## w-aluminum nitride, iridium atom occupying an aluminum lattice site, charge state +2, free-carrier scattering neglected, directionally averaged
HSE06 (partly with r²SCAN force constants) + T-matrix and Boltzmann transport results
remark: the same calculation in r2SCAN missed its lab check on dopants that give free carriers; the defect's scattering is probably a little low; from a small supercell, whose images affect the defect strongly
lattice thermal conductivity at 300 K for a defect concentration of 1 × 10¹⁷ cm⁻³: 336 W/(m·K)
lattice thermal conductivity (LTC) with 1 × 10^18 defects/cm^3 at T = 300 K: 312 W/(m·K)
κph (T = 300 K, n_def = 1 × 10¹⁹ cm⁻³): 232 W/(m·K)
300 K lattice thermal conductivity at a defect density of 1E20 cm-3: 97.6 W/(m·K)
300 K lattice thermal conductivity at a defect density of 1E21 cm-3: 23.3 W/(m·K)

## indium gallium zinc oxide (ZnInGaO₄) in R3m, hafnium atom occupying a zinc lattice site, ordered cell, defect charge +2, defect density 1e20 cm⁻³, scattering by free carriers not included
PBEsol (partly with r²SCAN force constants) + T-matrix and Boltzmann transport results
remark: the same calculation in r2SCAN missed its lab check on dopants that give free carriers; the defect's scattering is probably a little low; the real, disordered material conducts heat much less well
κL (⊥ c, 300 K): 19.7 W/(m·K)
κph(300 K) along c: 15.7 W/(m·K)

## 3C-silicon carbide, interstitial phosphorus atom, [defect] = 1×10²⁰ cm⁻³, q = +5, ignoring scattering from mobile carriers
PBEsol (partly with r²SCAN force constants) + T-matrix and Boltzmann transport results
remark: the same calculation in r2SCAN missed its lab check on dopants that give free carriers; the defect's scattering is probably a little low; may not be converged in the phonon mesh
lattice thermal conductivity at 300 K with defect scattering from force-constant changes only (defect mass neglected): 159 W/(m·K)

## zinc-blende indium phosphide in F4̄3m, tin atom occupying an indium lattice site, [defect] = 1×10²⁰ cm⁻³, q = +1, ignoring scattering from mobile carriers
HSE06 (partly with r²SCAN force constants) + T-matrix and Boltzmann transport results
remark: the same calculation in r2SCAN missed its lab check on dopants that give free carriers; the defect's scattering is probably a little low
lattice thermal conductivity at 300 K with defect scattering from force-constant changes only: 59.0 W/(m·K)

## zinc-blende gallium phosphide in F4̄3m, fluorine atom occupying a phosphorus lattice site, neutral, F relaxed off-center, resembling a vacancy-interstitial pair
r²SCAN + T-matrix and Boltzmann transport results
remark: this method missed its lab check
lattice thermal conductivity at 300 K for a defect concentration of 1 × 10¹⁷ cm⁻³: 103 W/(m·K)
lattice thermal conductivity (LTC) with 1 × 10^18 defects/cm^3 at T = 300 K: 96.8 W/(m·K)
κph (T = 300 K, n_def = 1 × 10¹⁹ cm⁻³): 68.9 W/(m·K)
300 K lattice thermal conductivity at a defect density of 1E20 cm-3: 32.3 W/(m·K)
300 K lattice thermal conductivity at a defect density of 1E21 cm-3: 13.2 W/(m·K)

## C in Fd-3m, Si on C's site, neutral, 1e20 defects/cm³
HSE06 (partly with r²SCAN force constants) + T-matrix and Boltzmann transport results
remark: the same calculation in r2SCAN missed its lab check
phonon thermal conductivity at 300 K with mean free paths limited to 20 nm by boundary scattering: 65.3 W/(m·K)
phonon thermal conductivity at 300 K with mean free paths limited to 100 nm by boundary scattering: 188 W/(m·K)
phonon thermal conductivity at 300 K with mean free paths limited to 1000 nm by boundary scattering: 456 W/(m·K)

## wurtzite gallium nitride in P6₃mc, interstitial zinc atom, charge state +2, free-carrier scattering neglected, directionally averaged
HSE06 (partly with r²SCAN force constants) + T-matrix and Boltzmann transport results
remark: the same calculation in r2SCAN missed its lab check on dopants that give free carriers; the defect's scattering is probably a little low
lattice thermal conductivity at 300 K for a defect concentration of 1 × 10¹⁷ cm⁻³: 238 W/(m·K)
lattice thermal conductivity (LTC) with 1 × 10^18 defects/cm^3 at T = 300 K: 232 W/(m·K)
κph (T = 300 K, n_def = 1 × 10¹⁹ cm⁻³): 193 W/(m·K)
300 K lattice thermal conductivity at a defect density of 1E20 cm-3: 101 W/(m·K)
300 K lattice thermal conductivity at a defect density of 1E21 cm-3: 38.6 W/(m·K)

## zinc-blende indium arsenide in F4̄3m, carbon atom occupying an indium lattice site, [defect] = 1×10²⁰ cm⁻³, q = +1, ignoring scattering from mobile carriers
PBEsol (partly with r²SCAN force constants) + T-matrix and Boltzmann transport results
remark: the same calculation in r2SCAN missed its lab check on dopants that give free carriers; from a small supercell, whose images affect the defect strongly; the host's gap nearly or wholly closes in this functional
κ_lat at 300 K with the defects modeled as pure mass disorder: 16.3 W/(m·K)

## magnesium oxide (MgO) in Fm3̄m, antimony atom occupying a magnesium lattice site, [defect] = 1×10²⁰ cm⁻³, q = +1, ignoring scattering from mobile carriers
r²SCAN + T-matrix and Boltzmann transport results
remark: this method missed its lab check on dopants that give free carriers
κ_lat at 300 K with the defects modeled as pure mass disorder: 43.5 W/(m·K)

## monoclinic hafnium oxide in P2₁/c, interstitial hydrogen atom, q = +1, without scattering by free carriers, defect density 1e20 cm^-3, a < b < c setting
r²SCAN + T-matrix and Boltzmann transport results
remark: this method missed its lab check on dopants that give free carriers; the defect's scattering is probably a little low; the host's anharmonic force constants fit less well than usual
lattice contribution to the thermal conductivity parallel to a at 300 K: 12.6 W/(m·K)
b-axis lattice thermal conductivity κ_lat at 300 K: 14.0 W/(m·K)
κ_lat normal to the ab plane at 300 K: 10.7 W/(m·K)

## c-indium oxide, gold atom occupying an indium lattice site, In site with S₆ symmetry, charge state +2, free-carrier scattering neglected, defect concentration 1 × 10²⁰ cm⁻³
r²SCAN + T-matrix and Boltzmann transport results
remark: this method missed its lab check on dopants that give free carriers
κ_lat at 300 K with the defects modeled as pure mass disorder: 12.4 W/(m·K)

## β-gallium oxide, iron atom occupying a gallium lattice site, octahedral Ga site, neutral, 5 unpaired electrons, averaged over directions
PBEsol (partly with r²SCAN force constants) + T-matrix and Boltzmann transport results
remark: the same calculation in r2SCAN missed its lab check; leaves out scattering by the defect's spin or reorientation; the change in the bonds probably reaches beyond the atoms calculated
lattice thermal conductivity at 300 K for a defect concentration of 1 × 10¹⁷ cm⁻³: 17.0 W/(m·K)
lattice thermal conductivity (LTC) with 1 × 10^18 defects/cm^3 at T = 300 K: 17.0 W/(m·K)
κph (T = 300 K, n_def = 1 × 10¹⁹ cm⁻³): 17.0 W/(m·K)
300 K lattice thermal conductivity at a defect density of 1E20 cm-3: 16.8 W/(m·K)
300 K lattice thermal conductivity at a defect density of 1E21 cm-3: 15.7 W/(m·K)

## zinc-blende gallium arsenide, interstitial iron atom, defect density 1e20 cm-3, +1 charge state, 3 unpaired spins, electron-phonon scattering not included
r²SCAN + T-matrix and Boltzmann transport results
remark: this method missed its lab check on dopants that give free carriers; the defect's scattering is probably a little low; leaves out scattering by the defect's spin or reorientation
phonon thermal conductivity at 300 K with mean free paths limited to 20 nm by boundary scattering: 5.57 W/(m·K)
phonon thermal conductivity at 300 K with mean free paths limited to 100 nm by boundary scattering: 10.6 W/(m·K)
phonon thermal conductivity at 300 K with mean free paths limited to 1000 nm by boundary scattering: 16.8 W/(m·K)

## α-Al2O3 in R-3c, Se on O's site, neutral, averaged over directions
PBEsol (partly with r²SCAN force constants) + T-matrix and Boltzmann transport results
remark: the same calculation in r2SCAN missed its lab check
lattice thermal conductivity at 300 K for a defect concentration of 1 × 10¹⁷ cm⁻³: 36.4 W/(m·K)
lattice thermal conductivity (LTC) with 1 × 10^18 defects/cm^3 at T = 300 K: 36.3 W/(m·K)
κph (T = 300 K, n_def = 1 × 10¹⁹ cm⁻³): 34.6 W/(m·K)
300 K lattice thermal conductivity at a defect density of 1E20 cm-3: 26.0 W/(m·K)
300 K lattice thermal conductivity at a defect density of 1E21 cm-3: 12.8 W/(m·K)

## beta-silicon nitride in P6₃/m, yttrium atom occupying a silicon lattice site, defect charge -1, conc. 1E20 cm-3, w/o free-carrier scattering, directional avg.
PBEsol (partly with r²SCAN force constants) + T-matrix and Boltzmann transport results
remark: the same calculation in r2SCAN missed its lab check on dopants that give free carriers; the defect's scattering is probably a little low; this method makes the pure crystal's conductivity far too high
lattice thermal conductivity at 300 K with defect scattering from force-constant changes only: 59.2 W/(m·K)

## hexagonal indium nitride, antimony atom occupying an indium lattice site, defect charge +2, conc. 1E20 cm-3, w/o free-carrier scattering, directional avg.
PBEsol (partly with r²SCAN force constants) + T-matrix and Boltzmann transport results
remark: the same calculation in r2SCAN missed its lab check on dopants that give free carriers; the host's gap nearly or wholly closes in this functional
κ_lat at 300 K with the defects modeled as pure mass disorder: 111 W/(m·K)

## monoclinic ZrO2 in P21/c, interstitial H, charge +1, no free-carrier scattering, 1e20 defects/cm³, averaged over directions
HSE06 (partly with r²SCAN force constants) + T-matrix and Boltzmann transport results
remark: the same calculation in r2SCAN missed its lab check on dopants that give free carriers; the defect's scattering is probably a little low; the host's anharmonic force constants fit less well than usual
phonon thermal conductivity at 300 K with mean free paths limited to 20 nm by boundary scattering: 4.96 W/(m·K)
phonon thermal conductivity at 300 K with mean free paths limited to 100 nm by boundary scattering: 7.39 W/(m·K)
phonon thermal conductivity at 300 K with mean free paths limited to 1000 nm by boundary scattering: 9.86 W/(m·K)

## tetragonal germanium dioxide, yttrium atom occupying a germanium lattice site, [defect] = 1×10²⁰ cm⁻³, q = -1, ignoring scattering from mobile carriers
r²SCAN + T-matrix and Boltzmann transport results
remark: this method missed its lab check on dopants that give free carriers; the defect's scattering is probably a little low; rough, as an atom is too loosely held to be harmonic
κL (⊥ c, 300 K): 33.8 W/(m·K)
κph(300 K) along c: 53.3 W/(m·K)

## zinc-blende boron phosphide, arsenic atom occupying a boron lattice site, charge state 0, 1×10²⁰ defects per cm³
PBEsol (partly with r²SCAN force constants) + T-matrix and Boltzmann transport results
remark: the same calculation in r2SCAN missed its lab check; rough, as its electronic state depends on the k-points
phonon thermal conductivity at 300 K with mean free paths limited to 20 nm by boundary scattering: 25.5 W/(m·K)
phonon thermal conductivity at 300 K with mean free paths limited to 100 nm by boundary scattering: 53.6 W/(m·K)
phonon thermal conductivity at 300 K with mean free paths limited to 1000 nm by boundary scattering: 82.9 W/(m·K)

## wurtzite BeO in P63mc, B on Be's site, charge -1, B relaxed off the site, no free-carrier scattering, 1e20 defects/cm³
HSE06 (partly with r²SCAN force constants) + T-matrix and Boltzmann transport results
remark: the same calculation in r2SCAN missed its lab check on dopants that give free carriers; the defect's scattering is probably a little low
κL (⊥ c, 300 K): 137 W/(m·K)
κph(300 K) along c: 159 W/(m·K)

## zinc-blende GeSi in F-43m, Pb on Si's site, ordered model, neutral, 1e20 defects/cm³
HSE06 (partly with r²SCAN force constants) + T-matrix and Boltzmann transport results
remark: the same calculation in r2SCAN missed its lab check; the real, disordered material conducts heat much less well
phonon thermal conductivity at 300 K with mean free paths limited to 20 nm by boundary scattering: 8.32 W/(m·K)
phonon thermal conductivity at 300 K with mean free paths limited to 100 nm by boundary scattering: 17.1 W/(m·K)
phonon thermal conductivity at 300 K with mean free paths limited to 1000 nm by boundary scattering: 26.8 W/(m·K)

## cubic aluminum arsenide, boron atom occupying an aluminum lattice site, charge state 0, 1×10²⁰ defects per cm³
HSE06 (partly with r²SCAN force constants) + T-matrix and Boltzmann transport results
remark: the same calculation in r2SCAN missed its lab check
κ_lat at 300 K with the defects modeled as pure mass disorder: 90.1 W/(m·K)
lattice thermal conductivity at 300 K with defect scattering from force-constant changes only: 58.2 W/(m·K)

## BN in F-43m, interstitial Cu, charge +1, no free-carrier scattering, 1e20 defects/cm³
HSE06 (partly with r²SCAN force constants) + T-matrix and Boltzmann transport results
remark: the same calculation in r2SCAN missed its lab check on dopants that give free carriers; the defect's scattering is probably a little low; may not be converged in the phonon mesh; from a small supercell, whose images affect the defect strongly
phonon thermal conductivity at 300 K with mean free paths limited to 20 nm by boundary scattering: 52.5 W/(m·K)
phonon thermal conductivity at 300 K with mean free paths limited to 100 nm by boundary scattering: 115 W/(m·K)
phonon thermal conductivity at 300 K with mean free paths limited to 1000 nm by boundary scattering: 178 W/(m·K)

## wurtzite ZnO in P63mc, interstitial F, charge -1, no free-carrier scattering, 1e20 defects/cm³
HSE06 (partly with r²SCAN force constants) + T-matrix and Boltzmann transport results
remark: the same calculation in r2SCAN missed its lab check on dopants that give free carriers; the defect's scattering is probably a little low
κL (⊥ c, 300 K): 41.9 W/(m·K)
κph(300 K) along c: 43.3 W/(m·K)